Simulation summary

According to r2SCAN, the calcium silver gold germanide Ca₂AgAu₄Ge₃ [P4̄m2, No. 115] has an interband ε_2 at 3 eV of 11 and an interband ε_2 at 5 eV of 6.8.